DFT results

When NO* on Si-terminated CoSi2(111) is calculated with detailed balance with unit sticking on r2SCAN+rVV10//rev-vdW-DF2 (remark: the same calculation in rev-vdW-DF2 missed its lab check on binding energies), the log10 of the rate constant for desorption in s⁻¹ at 200 °C is -0.5, the log10 of the rate constant for desorption in s⁻¹ at 300 °C is 2.6 and the log10 of the rate constant for desorption in s⁻¹ at 400 °C is 4.7. We ran optB88-vdW//rev-vdW-DF2 on the elementary step Pt(CH2)(CH3)(CO)2* → Pt(CH3)(CO)2* + CH2* on Si-terminated PtSi(011) (b < a < c setting) (remark: this method puts whole depositions too far uphill) and found that its reaction energy E_rxn, non-interacting separate adsorbates is 0.34 eV. We ran LAK on r2SCAN geometries on a Zn atom (neighbours O at 1.84, 1.87 and 2.07 Å; nearest metal Zn at 2.81 Å; 2.16 Å from the defect) at an O vacancy (charge +1; the missing O was bonded to 1 Ga and 3 Zn; nearest metals Ga at 2.0 Å, Zn at 2.2 Å, Zn at 2.3 Å, Zn at 2.7 Å and Zn at 3.3 Å) in gallium zinc oxide (amorphous, 1 Ga per 2 Zn) (remark: a learned potential made the glass; this form is never the stable one in HSE06) and found that its s-orbital spin population in the atom's PAW sphere is -0.001 electrons, its p-electron spin moment of the atom within its PAW sphere is 0.004 electrons and its nd↑ − nd↓ in the atom's PAW sphere is 0.012 electrons. When the point defect Y_Mo in 2H-MoSe2 is calculated with r2SCAN+rVV10 with HSE06 band edges (remark: the carriers may be the host's own; such peaks were too low in GaN; this method missed its lab check on levels), the emission maximum assuming radiative electron capture by a center of charge 0 is 1.03 eV. We ran HSE06 on r2SCAN geometries on an O atom (bonded to 1 Ga and 3 Zn at 1.83 to 2.25 Å) in amorphous indium gallium zinc oxide with an atomic ratio of In:Ga:Zn = 1:3:6 (quenched sample no. 1, free of defects) (remark: such values missed their lab check; a learned potential made the glass) and found that its C_Q(¹⁷O) is 2.80 MHz. When the reaction N-H* + Ru(tmm)(CO)3 → N-Ru(CO)3(tmm·H)* (Ru(tmm)(CO)3 = tricarbonyl(trimethylenemethane)ruthenium) at a full inhibitor layer of butyltrihydroxysilane (bound by Si(nBu)(OH)3 + NH2* → SiC4H11O3* + NH3; 3.4 per nm²), less one molecule per cell, on a-Si3N4 with an areal density of 4.3 per nm² for NH2 and 4.3 per nm² for NH (simulation cell cross-section 1.16 nm²) is calculated with HSE06-D3(BJ)//r2SCAN+rVV10 (remark: not checked against measurements; its edge-sharing tetrahedra may be unusually reactive; one patch of a glass that a learned potential made; the reference layer relaxed to a lower form; the slab has a lower form), the transition-state energy relative to the separated reactants is 1.41 eV, the activation barrier from the adsorbed state is 2.11 eV, the ΔETS, inhibited minus uninhibited surface, each at its best site is 1.06 eV and the energy change of reaction from isolated reactants to adsorbed products is 0.72 eV. When rutile TiO2 with 2 Ti replaced by La and 1 oxygen vacancy in a supercell of 8 formula units (lowest-energy configuration found, (001) film under +2% biaxial strain, space group P1, ideal rutile axes with a ≤ b) is calculated with DFT (LDA) (remark: not checked against measurements; the rutile cell is partly reconstructed; undoped rutile TiO2 comes out much too soft; includes local shifts around the defects), the mean polar off-centring of titanium along the a axis is 0.038 Å, the average polar displacement of Ti along b is 0.040 Å, the mean polar displacement Δ_Ti along c is 0.015 Å and the ionic polarisation (point-charge model, formal valences) is 5.8 μC/cm². When the gas-phase dissociation TiEtCl3 → TiCl3 + C2H5 is calculated with ωB97M-V//ωB97X-D3(BJ) (remark: not checked against measurements), the dissociation energy at 0 K is 1.99 eV. We ran ωB97M-V//ωB97X-D3(BJ) on gaseous IrOBr4⁻ (anion of: tetrabromooxoiridium) and found that its spin multiplicity of the ground state is 3. We ran CCSD(T)//ωB97X-D3(BJ) on electron-impact cracking of NiHI gas to NiH⁺ + I + 2e⁻ (remark: not checked against measurements) and found that its thermochemical threshold at 0 K is 10.73 eV. We ran r2SCAN ΔSCF on the point defect Ga_i in zinc-blende GaAs (F-43m, #216) (charge +1, atom: Ga with 4 As at 2.41 to 2.55 Å and 1 Ga at 2.64 Å, bonded to the defect's own Ga) (remark: such values missed their lab check, which had only other elements; one k-point can split like atoms by about 0.3 eV) and found that its Ga 2p core-electron binding energy shift (ΔCEBE) relative to the pristine lattice is 0.35 eV, its initial-state component of the gallium 2p XPS chemical shift, referenced to the defect-free host is 0.42 eV and its ΔEB(Ga 2p) due to final-state effects (vs. the pristine host) is -0.07 eV. We ran r2SCAN ΔSCF on an O atom (bonded to 3 Al at 1.78 to 1.88 Å; 5.2 Å into the amorphous Al2O3 from the electrode's outer plane) in a stack of metal-insulator-metal structure with W(110) electrodes and an amorphous Al2O3 dielectric (remark: atoms' shifts narrowly missed their lab check; one small model of the interface; the stack has a lower, rebuilt form; the shift's zero is unsure by a few tenths of an eV) and found that its EB − ⟨EB⟩ for O 1s (average taken in amorphous Al2O3, 3–5.5 Å from the metal) is 0.63 eV. When La(Hf) substitutional point defect at the 180° domain wall with (110) wall plane in FE orthorhombic Pca2_1 Hf0.5Zr0.5O2 (with the tetragonal pattern reversed and the polar layers in register, cations ordered in planes that alternate along c, charge -1, defect at (0, 0, 0) of the non-polar parent's cell, one defect per 74 Å² of wall, wall moving with oxygen crossing the cation plane) is calculated with LDA on r2SCAN+rVV10 geometries (remark: not checked against measurements; depends on the cell's width), the total barrier to moving the same area of domain wall with no defect present is 0.257 eV. We ran RPBE ΔSCF on r2SCAN+rVV10 geometries on a surface Ru atom (bonded to 2 H and 9 Ru, and to Al of the adsorbate; level with the adsorbate-free surface's top heavy atom; one of 2 alike) beside reacted AlMe2(OiPr) (split into C4H10AlO (on Ru) and CH4 (with H from the slab, with no bond to the surface)) on Ru(0001) with 1 ML of H in fcc sites (0.99 nm⁻² coverage) (remark: its lab check passed, but had no case like this; other products may be lower) and found that its binding energy of the Ru 3d5/2 photoemission line (zero at the Fermi level, calibrated using one measured line) is 279.68 eV and its ΔBE(Ru 3d5/2) vs. the substrate peak is -0.31 eV. We ran harmonic transition-state theory on RPBE//rev-vdW-DF2 on the reaction AlHCl* → AlCl* + H* on Cu(111) and found that its decadic logarithm of the forward rate coefficient in s⁻¹ at 200 °C is 12.8, its decadic logarithm of the forward rate coefficient in s⁻¹ at 300 °C is 12.8, its decadic logarithm of the forward rate coefficient in s⁻¹ at 400 °C is 12.9 and its log10 of the reverse rate coefficient in s⁻¹ per surface site at 300 °C, for unit coverages of the reacting species is 10.6. When the reaction O-WCl4* + AlHMe2 → O-WHCl3* + AlMe2Cl (ligand swap with a co-reactant; following O-H* + WCl5 → O-WCl4* + HCl; the grafted W is bonded to one O and one OH of the surface) on α-cristobalite SiO2(101) surface with a single-silanol density of 4.9 nm⁻² (periodic surface cell, 1.63 nm²) is calculated with r2SCAN+rVV10, the transition-state interatomic distance of the W–H bond made in the reaction is 1.74 Å, the transition-state interatomic distance of the Al–Cl bond made in the reaction is 2.91 Å, the TS bond length of the H–Al bond that is cleaved is 2.00 Å, the TS bond length of the W–Cl bond that is cleaved is 2.35 Å and the lower bound on the magnitude of the imaginary frequency at the transition state is 77 cm-1.